DFT results

M06-SX predicts that Mg5ZnO6 in R32 has a calculated band gap of 4.8 eV.